formula & space group & theory & result \\
\hline
AsGaNi$_{2}$ & Pmn2$_{1}$, no. 31 & r2SCAN & density 8.13 g cm⁻³; decomposition energy ΔE$_{d}$ (compound minus competing phases) 30 meV per atom; E$_{coh}$ 4.08 eV per atom; N(E$_{F}$) 0.32 per eV per atom \\
O$_{5}$PdRuY & Pbam, no. 55 & HSE06 & maximum on-site magnetic moment 1.40 μ_B; saturation magnetic polarisation J$_{s}$ 0.00 T; energy advantage of parallel spin alignment over the best alternative arrangement -48 meV per magnetic atom \\